Crystal; System; Method; Remark; Result
pristine α-Al₂O₃(0001); ordered monolayer of the thiol C11H24S (R-SH → RS* + H*, R = undecyl, H* on a surface anion), 5.11 molecules per nm², 1 per cell; r2SCAN+rVV10 on rev-vdW-DF2 geometries; not checked against measurements; ΔE_rxn per molecule (vs uncoated surface + gas, negative if favourable) -2.26 eV
gas-phase reaction Zr(OtBu)4 + HF → ZrF(OtBu)3 + tBuOH; -; PBE0-D3(BJ); -; "imaginary frequency of the transition state (absolute value) 130 cm^-1; F···H separation in the TS structure for the bond undergoing scission 1.059 Å; Zr···O separation in the TS structure for the bond undergoing scission 2.091 Å; d(O-H) of the forming bond in the transition state 1.305 Å; d(Zr-F) of the forming bond in the transition state 2.402 Å"
adsorbed MoH on Mo(321); -; optB88-vdW//rev-vdW-DF2; the same calculation in rev-vdW-DF2 missed its lab check; ΔEf vs. Mo(s) and H₂(g) -0.16 eV
stepped Si(001)-(2×1) with rebonded SB steps, H-terminated except at the reaction site; reaction AsH2C(CH3)3(g) → AsHC(CH3)3* + H* (dissociative adsorption) at the two atoms of the upper terrace's last dimer (bare Si and bare Si), 4.73 nm² cell; transition-state theory on HSE06-D3(BJ)//r2SCAN+rVV10 with a ωB97M-V cluster correction; r2SCAN+rVV10 missed its lab check on barriers; "base-10 logarithm of the rate constant (s⁻¹) at 400 °C, with the adsorbed state as the initial state 7.5; base-10 logarithm of the rate constant (s⁻¹) at 600 °C, with the adsorbed state as the initial state 8.8; base-10 logarithm of the rate constant (s⁻¹) at 800 °C, with the adsorbed state as the initial state 9.6; base-10 logarithm of the rate constant (s⁻¹) at 1000 °C, with the adsorbed state as the initial state 10.1"
isolated neutral Pd–Cs atom pair; lowest electronic state found, spin-unrestricted; scalar-relativistic r2SCAN; -; "spin-squared expectation value ⟨S²⟩ at 1.4 Å 0.75; spin-squared expectation value ⟨S²⟩ at 1.5 Å 0.75; spin-squared expectation value ⟨S²⟩ at 1.6 Å 0.75; spin-squared expectation value ⟨S²⟩ at 1.8 Å 0.75; spin-squared expectation value ⟨S²⟩ at 2 Å 0.75; spin-squared expectation value ⟨S²⟩ at 2.2 Å 0.75"
m-ZrO₂ (010) slab in vacuum (P21/c, 6 cation layers); with 2 × (O added as a peroxide) on each face per 27 Å² cell; one-shot HSE06 on r2SCAN+rVV10 orbitals and geometries; not checked against measurements; "surface energy γ (mean of both faces, relative to the crystal and free O2 at 0 K) 1.5 J/m2; energy measured from the monoclinic (P21/c) bulk and a reservoir of free O₂ at 0 K 431.7 meV per cation; adsorption energy per O atom as peroxide, relative to the bare film and O₂ (negative if favorable) 0.212 eV; ionisation energy minus that of the adsorbate-free film (taken from the bulk valence band edge, mean of both sides) 0.13 eV"
polar orthorhombic ZrO₂ containing Ce on 12.5% of the cation sites in a planar arrangement, adjacent cation planes normal to the b axis being filled in turn; stress-free, Zr28Ce4O64 cell, uniform polarization reversal through the tetragonal structure; r2SCAN+rVV10; not checked against measurements; "polarisation switching barrier 21.0 meV per formula unit; relative energy of the reversed state (initial state = 0, dopants not redistributed) -0.2 meV per formula unit; Ps along c (ΔP/2) 46.1 μC/cm²"
β-silicon nitride; P atom occupying a Si lattice site next to a P atom occupying a Si lattice site, charge 0, Cs symmetry, local vibrational mode: the 3rd highest of 4, in a phonon gap; RPBE at r2SCAN's lattice; its lab check passed, but had no case like this; harmonic vibrational frequency 810 cm^-1
W 4-atom cluster supported on TiN(111) with a complete O layer occupying the next layer of N sites; lowest flat-lying form; r2SCAN+rVV10; an idealized termination; "shortest W-W bond length in the cluster 2.35 Å; minimum distance to surface O atoms 1.98 Å; total Bader charge of the cluster 2.14 e; net spin magnetisation of the cluster by Hirshfeld partitioning 0.9 μB; metal–support adhesion energy of the whole cluster, with the free cluster held in its adsorbed shape (positive if bound) 6.85 eV"
densified amorphous SiO₂ network; one NH3 molecule, at one cell's lowest site, centred 2.37 Å from the nearest atom of the undisturbed glass, closest contact N to Si 2.05 Å; r2SCAN on r2SCAN+rVV10 geometries; "not checked against measurements; the glass is a bond-switching model"; binding energy of the dissolved species in the host (free gas as zero, negative if bound) -0.35 eV
added Co atom in a-SiOCN (11% H); charge 0, mean over cells; r2SCAN+rVV10 on r2SCAN geometries; "not checked against measurements; the glass is a bond-switching model; a lower path may be missing"; Em (10 Å, from lowest-energy site) 2.40 eV
cleavage of the RuH(PF₃)–PF₃ bond in gas-phase RuH(PF₃)₂; -; PBE0-D3(BJ)//ωB97X-D3(BJ); not checked against measurements; dissociation energy at 0 K 1.71 eV
loss of Cl⁻ from gaseous MoO₂FCl⁻ to give MoO₂F; -; ωB97M-V//ωB97X-D3(BJ); not checked against measurements; D(0 K) 3.07 eV
reaction 3/2 Mo3Si(s) + MoF6(g) → 11/2 Mo(s) + 3/2 SiF4(g); -; r2SCAN+rVV10//rev-vdW-DF2; this method missed its lab check, putting depositions too far uphill; "electronic reaction energy ΔEr -4.44 eV; ΔG_rxn (200 °C, each gas at 1 bar) -4.76 eV; ΔG_rxn (300 °C, each gas at 1 bar) -4.83 eV; ΔG_rxn (400 °C, each gas at 1 bar) -4.90 eV"
the gas-phase dissociative electron attachment e⁻ + C4F10 → n-C4F9⁻ + F; parent molecule: decafluorobutane; r2SCAN-D4//ωB97X-D3(BJ); not checked against measurements; Eth (thermochemical, 0 K) 3.29 eV
perovskite SrTiO3 with 1 Mg for Sr in 4 formula units; stress-free, space group Pm, pseudocubic axes a ≤ b ≤ c, single domain at 0 K and fixed strain; GGA-PBEsol; "the same calculation in r2SCAN+rVV10 missed its lab check; the cell is polar, so this may be a frozen ferroelectric's response; omits the quantum motion that keeps real SrTiO3 non-polar"; "smallest principal static dielectric constant εs,min 24.1; intermediate principal static dielectric constant 63.9; largest eigenvalue of the static dielectric tensor 112"
adsorbed Mo monomer on a pseudomorphic Cu double layer on Rh(111); -; transition-state theory on RPBE with PBEsol's prefactor; "not checked against measurements; the adatom is metastable, as it's lower once it enters or rearranges the surface; functionals disagree on its spin; the added element's arrangement is assumed; only a scale, as the barrier is under 3 kT"; "hopping rate per path in the easiest direction at 25 °C 6.1e+12 s⁻¹; hopping rate per path in the easiest direction at 100 °C 6.3e+12 s⁻¹; hopping rate per path in the easiest direction at 250 °C 6.5e+12 s⁻¹; hopping rate per path in the easiest direction at 400 °C 6.7e+12 s⁻¹"
bare W(110); "(cyclopentadienyl)trimethoxohafnium adsorbed on a full inhibitor layer of bis(dimethylamino)dimethylsilane (bound by SiMe2(NMe2)2 → SiC4H12N* + C2H6N*; 1.3 per nm²), less one molecule per cell,, 1.48 nm² cell"; r2SCAN+rVV10; not checked against measurements; energy of molecular adsorption, with negative values meaning bound -2.82 eV
N dangling bond (backed by three Ga) with O in place of the N near the interface of SiO2 on the polar faces of GaN; 1.0 Å into the GaN from interface 2, the N face, (000-1), of GaN against SiO2; HSE; one site in one model; "net spin magnetic moment in charge state 0 0.00 μB; shortest interatomic distance from the O atom to a bonded neighbour, Ga, charge state 0 1.892 Å; partial charge of the oxygen atom from intrinsic atomic orbitals, charge state 0 -0.74 e"
amorphous Ga-Zn mixed oxide with a molar Ga-to-Zn ratio of 5:1; "O atom (neighbours Ga at 1.85 Å (which has 4 O), Ga at 1.87 Å (4 O), Ga at 2.03 Å (4 O); 2.97 Å from the defect) at an O vacancy (charge +2; the missing O was bonded to 3 Ga and 1 Zn; nearest metals Ga at 1.9 Å, Zn at 2.4 Å, Ga at 2.4 Å, Ga at 2.5 Å and Ga at 3.2 Å)"; HSE06 ΔSCF on r2SCAN geometries; "not checked against measurements; a learned potential made the glass; without the cell's charged background, about 0.2 eV higher per unit of positive charge"; O 1s core-level shift (CLS) from the mean O binding energy in the pristine film 0.65 eV
a single Mg adatom on bare tetragonal W2N(001), of the β-Mo2N type; -; transition-state theory on RPBE with rev-vdW-DF2's prefactor; "the same calculation in r2SCAN+rVV10 missed its lab check on barriers; the surface is metastable, as it has a lower form"; "hopping rate per path in the easiest direction at 25 °C 410000 s⁻¹; hopping rate per path in the easiest direction at 100 °C 1.1e+07 s⁻¹; hopping rate per path in the easiest direction at 250 °C 4.9e+08 s⁻¹; hopping rate per path in the easiest direction at 400 °C 3.9e+09 s⁻¹"
clean TiSi₂(001) with the C54 structure; tetrakis(dimethylamido)hafnium adsorbed, 1.57 nm² cell, gas at 10 Pa; transition-state theory on optB88-vdW//r2SCAN+rVV10; "not checked against measurements; the slab has a lower form"; lg θeq for molecular adsorption at 250 °C, with no reactions considered 0.0
CH₃CH₂CH₂CH₃* on Si-terminated NbSi₂(101̄2); -; r2SCAN+rVV10//rev-vdW-DF2; the same calculation in rev-vdW-DF2 missed its lab check on binding energies; "Gibbs free energy change on adsorption (harmonic) at 200 °C and 10 Pa 0.71 eV; Gibbs free energy change on adsorption (harmonic) at 300 °C and 10 Pa 0.93 eV; Gibbs free energy change on adsorption (harmonic) at 400 °C and 10 Pa 1.14 eV"
an extra Al atom in silicon-rich hydrogenated amorphous silicon nitride (SiN:H) with 13% H; charge +3, mean over cells' lowest sites; r²SCAN; the glass is a bond-switching model; spin moment of the whole cell (N↑ − N↓) 0 μB
the reaction Mo((CH3)3CN)2(N(CH3)2)2* → Mo((CH3)3CN)2(CH3NCH2)(N(CH3)2)* + H* on Si-terminated Mo3Si(110); -; rev-vdW-DF2; this method puts whole depositions too far uphill; surface reaction energy ΔE, each adsorbate in its own cell 0.30 eV
reaction Ni(Me-amd)2(g) → Ni(s) + 2 CH3NCCH2(g) + 2 HCN(g) + 3 H2(g); Me-amd: N,N'-dimethylacetamidinate; optB88-vdW//rev-vdW-DF2; this method missed its lab check, putting depositions too far uphill; "electronic reaction energy ΔEr 6.03 eV; ΔG_rxn (200 °C, each gas at 1 bar) 0.91 eV; ΔG_rxn (300 °C, each gas at 1 bar) 0.04 eV; ΔG_rxn (400 °C, each gas at 1 bar) -0.84 eV"
O vacancy near the amorphous HfO₂/amorphous In₂O₃ interface; 2.6 Å into the amorphous In2O3 from interface 2, total charge 0, reaction: the O vacancy + H2 → 2 H on its cations; r²SCAN; "one path at one site in one model; may include a change elsewhere in the stack; not checked against measurements"; reverse energy barrier 1.13 eV
coherent, periodic (110) multilayer of perovskite-phase SrTiO₃ and BaTiO₃; 1 and 1 cation planes in turn, stress-free; GGA-PBEsol; not checked against measurements; ΔEf w.r.t. 0.5 SrTiO₃ + 0.5 BaTiO₃ (both perovskite) 24.1 meV per formula unit
N-doped amorphous Ga-Zn-O (one N_O, Ga:Zn = 1:1); at an O site originally bonded to Ga at 1.79 Å, Zn at 1.90 Å, Zn at 1.95 Å; HSE; "a learned potential made the glass; not checked against measurements, and a related check on crystals missed; the RPA puts such levels lower in energy; one site in one model; includes a lasting rearrangement of the glass"; (+1/−1) charge transition level below the CBM 1.15 eV
gas-phase reaction LaCl2(NEt2) → LaCl2 + NEt2; -; a collision-limit estimate on r2SCAN-D4//PBE0-D3(BJ); not checked against measurements; "log10 of the upper limit to the high-pressure-limit rate constant (s⁻¹) at 200 °C -19.3; log10 of the upper limit to the high-pressure-limit rate constant (s⁻¹) at 300 °C -12.6; log10 of the upper limit to the high-pressure-limit rate constant (s⁻¹) at 400 °C -7.9"
protonation of adsorbed acac by CH₃OH* to form Hacac* and CH₃O* on Ru(101̄5); Hacac: acetylacetone (enol), acac: acetylacetonate; rev-vdW-DF2; not checked against measurements; surface reaction energy ΔE, each adsorbate in its own cell -0.21 eV
a-InGaZnO₄ (cooling rate 3 K/ps); "O atom (bonded to 1 In, 1 Ga and 2 Zn; 3.25 Å from the defect) at an O vacancy (charge +2; the missing O was bonded to 2 In, 1 Ga and 1 Zn; nearest metals In at 2.3 Å, Zn at 2.4 Å, In at 2.4 Å, Ga at 2.7 Å and Zn at 3.2 Å)"; LAK on r2SCAN geometries; "such values missed their lab check; a learned potential made the glass"; NQCC C_Q for ¹⁷O 1.18 MHz